Within hybrid DFT (HSE06), Al on Si's site next to Mg on Si's site in 4H-SiC in P63mc (4H polytype, charge 0, spin 3/2, on the hexagonal site of Si and the quasi-cubic site of Si, about Cs symmetry, nucleus: C with 3 Si at 1.86 Å and 1 Mg at 2.13 Å, 3.42 Å from the atom with the most spin, mean of 2 alike) is found to have an isotropic ¹³C hyperfine coupling a of 13.2 MHz, an axial ¹³C hyperfine coupling b (A∥ = a + 2b) of 13.9 MHz, a net spin on the atom (in its Voronoi cell) of 0.445 electrons, a net s spin on the atom (in its PAW sphere) of 0.014 electrons and a net p spin on the atom (in its PAW sphere) of 0.244 electrons.
gaseous Sn3(Me)6S3 (from the crystal with space group P21/c, 8 formula units per primitive cell) was studied in rev-vdW-DF2, where its lowest harmonic wavenumber equals 43 cm-1.
Within hybrid DFT (HSE06), the (Ca_La + F_O) complex in rhombohedral AlLaO3 (most stable configuration of each charge state) (remark: rough, as the host's stress is far from linear; the supercell may bias an open shell's anisotropy; depends on the cell's size; not checked against measurements) is found to have a change in formation energy at a hydrostatic volume change of -1.5% (charge +1, Fermi level at the valence band top) of -20 meV, a change in formation energy at a hydrostatic volume change of +1.5% (charge +1, Fermi level at the valence band top) of 12 meV and a change in formation energy at -1% strain under uniaxial stress along [100] in the most favourable orientation (charge +1, Fermi level at the valence band top) of 29 meV.
Within r²SCAN with HSE06 band edges, the point defect Pd_i in monoclinic ordered Sc0.125Al0.875N in Cm (alloy with ordered site occupancies) (remark: a lower state may be missing; not converged with the cell's size) is found to have a zero phonon line (electron capture at charge +1) of 3.49 eV, a relaxation energy (electron capture at charge +1) of 0.72 eV, a mean phonon energy (electron capture at charge +1) of 69 meV, a classical barrier to nonradiative capture (electron capture at charge +1) of 2.69 eV and an emission width at 300 K (electron capture at charge +1) of 0.56 eV.
I2 on Al-terminated D0₂₃-ZrAl3(110) was studied in r²SCAN+rVV10//rev-vdW-DF2 (remark: the same calculation in rev-vdW-DF2 missed its lab check; some starts fell apart, so it may be short-lived), where its adsorption energy (negative if bound) equals -1.59 eV and its formation energy (against HI(g) and H2(g)) equals -1.49 eV.
The point defect Zn_Sn in cassiterite (SnO2) (charge +2, spin 2, about C2v symmetry, nucleus: Zn with 4 O at 1.93 to 2.08 Å, part of the defect, 2.33 Å from the atom with the most spin) was studied in hybrid DFT (HSE06) (remark: a lower, rearranged state exists), where its quadrupole coupling eQVzz/h of ⁶⁷Zn equals -26.5 MHz, its field-gradient asymmetry η equals 0.16, its net spin on the atom (in its Voronoi cell) equals 0.006 electrons, its net s spin on the atom (in its PAW sphere) equals -0.009 electrons, its net p spin on the atom (in its PAW sphere) equals -0.011 electrons and its net d spin on the atom (in its PAW sphere) equals 0.025 electrons.
Within ωB97M-V/SMD//B3LYP-D4 with 12 explicit outer waters, the [Mg(C10H12N2O8)(H2O)]²⁻ dianion in the aqueous phase (pentagonal bipyramidal, singlet, ligand bound by 2 amine N and 4 carboxyl O; ligand, in any protonation state: ethylenediaminetetraacetate) is found to have a total intrinsic atomic orbital charge on the outer waters of -0.53 e.
The (Zn_In + Zr_In) complex in c-In2O3 (charge +1, spin 1/2, on the In site with 6 O at a mean 2.19 Å and the In site with 6 O at a mean 2.19 Å, about C1 symmetry, nucleus: In with 6 O at 2.12 to 2.26 Å, 2.26 Å from the atom with the most spin) was studied in DD-PBE0 on HSE06 geometries (remark: the isotropic part lacks core polarization), where its isotropic ¹¹⁵In hyperfine coupling a equals -60.1 MHz and its axial ¹¹⁵In hyperfine coupling b (A∥ = a + 2b) equals -2.29 MHz.
Within ωB97M-V/SMD//B3LYP-D4 with 12 explicit outer waters and a learned potential's vibrations, the aqueous conversion of [Ba(HO2)(H2O)8]⁺ (capped square antiprismatic, singlet, ligand bound by 1 OH, protonated at coordinated O) to [Ba(H2O2)(OH)(H2O)6]⁺ (dodecahedral, singlet, ligand bound by 1 OH, protonated at O and coordinated O) (balanced by liquid water; ligand, in any protonation state: peroxide) (remark: not checked against measurements; unsure by about 10 kJ/mol) is found to have a standard Gibbs energy change at 25 °C of 14.0 kJ/mol.
The point defect Cr_B in c-BN (+1 charge state, spin-1, nearly tetrahedral (T_d)) was studied in hybrid DFT (HSE06), where its net spin on all the B atoms equals 0.14 electrons, its net spin on all the Cr atoms equals 1.97 electrons and its net spin on all the N atoms equals -0.10 electrons.
GaAs (F-43m) at 6.25% Ca occupancy of the Ga site (1.4×10²¹ Ca atoms per cm³) (periodically doped with neutral impurities, r2SCAN cell parameters from before doping, excluding SOC) was studied in HSE06 on r²SCAN geometries (remark: this method missed its lab check), where its rise of the absorption edge (undoped host with as many holes in rigid bands) equals 0.652 eV, its optical effective mass (undoped host with as many holes in rigid bands) equals 0.428 m_e and its unscreened plasma energy (undoped host with as many holes in rigid bands) equals 2.10 eV.
The point defect N_O in ordered Hf0.5Zr0.5O2 in Pc (at an O site coordinated by 2 Hf and 2 Zr (mean distance 2.19 Å), magnetic moment 0 μB in charge state +7 and 1 μB in charge state +6, metastable configuration in charge state +6) was studied in HISS (remark: it has rearranged away from the named sites; one charge is never the lowest (negative U); an unsure charge correction; a lower structure may be missing; the host also self-traps holes; such values missed their lab check), where its vertical emission energy if radiative (hole capture at charge +6) equals 3.12 eV and its vertical photoionization energy (hole release from charge +7) equals 5.52 eV.
Within HSE06 on r²SCAN geometries, an O atom (bonded to 2 In and 1 Zn at 1.94 to 2.13 Å) in amorphous indium gallium zinc oxide with an atomic ratio of In:Ga:Zn = 5:1:6 (defect-free, melt-quenched sample 7) (remark: such values missed their lab check; a learned potential made the glass) is found to have a quadrupole coupling C_Q of ¹⁷O of 4.77 MHz.
Within PBEsol on HSE06 geometries, the (V_O + V_Si) complex in zircon (ZrSiO4) (charge -3, spin 1/2, about Cs symmetry, nucleus: O with 1 Si at 1.63 Å and 2 Zr at 2.16 to 2.23 Å, 2.23 Å from the atom with the most spin) is found to have an isotropic ¹⁷O hyperfine coupling a of -6.09 MHz, an axial ¹⁷O hyperfine coupling b (A∥ = a + 2b) of -0.36 MHz, a quadrupole coupling eQVzz/h of ¹⁷O of -2.60 MHz and a net spin on the atom (in its Voronoi cell) of 0.007 electrons.
a bilayer of PtSSe (Se-Pt-S from the bottom) on H-MoTe2 in AbA BcA stacking (stacking listed bottom to top, anions in uppercase, layers strained to a common in-plane lattice constant) was studied in HSE06 on r²SCAN+rVV10 geometries (remark: not checked against measurements), where its valence band maximum relative to the vacuum above (at K) equals -6.194 eV, its share of the valence band maximum on layer 1 from the bottom equals 100 %, its share of the valence band maximum on layer 2 from the bottom equals 0.00 %, its conduction band minimum relative to the vacuum above (at K) equals -4.774 eV, its share of the conduction band minimum on layer 1 from the bottom equals 100 % and its share of the conduction band minimum on layer 2 from the bottom equals 0.00 %.
an Au monomer at a close-packed step on Rh(100) was studied in transition-state theory on r²SCAN+rVV10 with PBEsol's prefactor (remark: this method missed its lab check on barriers; the program warned about an electronic state; the slab's magnetism may be an artefact), where its rate per path of hopping on the terrace (25 °C) equals 70 s⁻¹, its rate per path of hopping on the terrace (100 °C) equals 8800 s⁻¹, its rate per path of hopping on the terrace (250 °C) equals 2.2e+06 s⁻¹ and its rate per path of hopping on the terrace (400 °C) equals 4.7e+07 s⁻¹.